{"formula": "BaIrPtGa2", "sg": "P4/nmm", "case": "(100) surface, 6.6 Å film", "xc": "r²SCAN+SOC", "remark": "doubtful", "near-Fermi-level density of states (DOS, window half-width ≈ 0.2 eV) [states/eV per atom]": 0.488}
{"formula": "L12 Ni3Ge", "sg": "Pm-3m", "case": "point defect Bi_Ge, site fraction 1/8", "xc": "DFT (LDA)", "remark": "doubtful: it includes the strain energy of another functional's geometry", "ΔE_sub [eV]": 2.39}
{"formula": "Ba3Ru2BiO9", "sg": "P-3m1", "case": "point defect V_Ru[0], 30-atom supercell, elemental reference states", "xc": "hybrid DFT (HSE06)", "remark": "doubtful: it includes the strain energy of another functional's geometry", "E_f [eV]": 3.67}
{"formula": "HfCuGe2", "sg": "P4/nmm", "case": "(101) surface, 3.5 Å film", "xc": "DFT (LDA)", "vacuum work function [eV]": 4.65}
{"formula": "Cu3ScIn2O6", "sg": "C2/m", "xc": "DFT (r2SCAN)", "polycrystalline shear modulus in the Voigt-Reuss-Hill approximation [GPa]": 40.64, "E_Hill [GPa]": 111.3, "E_mix (ref. CuInO2 and CuScO2, both R-3m) [meV per atom]": 19.57, "Poisson's ratio (Voigt–Reuss–Hill average)": 0.369, "polycrystalline longitudinal sound velocity [km/s]": 5.818, "speed of sound (shear waves, polycrystal) [km/s]": 2.647}
{"formula": "Sc2Se", "sg": "Pnma", "xc": "r²SCAN+D3(BJ)-ATM", "near-Fermi-level density of states (DOS, window half-width ≈ 0.4 eV) [states/eV per atom]": 0.840}
{"formula": "ScSnTe", "sg": "P4/nmm", "xc": "PET-MAD-S 1.6 (machine-learned potential)", "lowest zone-centre optic mode frequency (negative when imaginary) [1/cm]": 52.63}
{"formula": "La4SeS3O4", "sg": "Cm", "xc": "DFT-PBEsol", "average electron effective mass [mₑ]": 0.51}
{"formula": "Y2Cu4AlGe3", "sg": "C222", "case": "point defect Sb_Ge (5-fold site), site fraction 1/9", "xc": "DFT (LDA)", "remark": "doubtful: it includes the strain energy of another functional's geometry", "ΔE_sub [eV]": 0.32}
{"formula": "Hf2Sn", "sg": "I4/mmm", "case": "(001) slab, d_slab = 9.6 Å", "xc": "rev-vdW-DF2", "remark": "doubtful: it includes the strain energy of another functional's geometry", "E_surf [J/m2]": 2.74}
{"formula": "WSSe", "sg": "Pnnm", "xc": "r²SCAN+D3(BJ)", "a [Å]": 5.587, "b [Å]": 12.81, "lattice parameter c [Å]": 3.234}
{"formula": "BaH2Cu3V2O10", "sg": "C2/m", "case": "S substituting for O (site 1 of 4), 1 in 20", "xc": "DFT (r2SCAN)", "remark": "not the ground state", "theoretical largest energy gap near the Fermi level [eV]": 0.667, "theoretical HOMO-LUMO gap [eV]": 0.584}